## W (tungsten) (space group Im-3m, cubic), ordered substitutional alloy with Sn occupying 1/16 of the W sites, W15Sn (Pm-3m), neutral cell, [100] uniaxial tension with lateral and shear stresses relaxed
r2SCAN meta-GGA results
separation of the neighboring tungsten atoms pulled apart most under tensile loading to 12.5% strain: 3.705 Å
separation of the neighboring tungsten atoms pulled apart most under tensile loading to 15% strain: 3.799 Å
separation of the neighboring tungsten atoms pulled apart most under tensile loading to 17.5% strain: 3.894 Å
separation of the neighboring tungsten atoms pulled apart most under tensile loading to 20% strain: 3.938 Å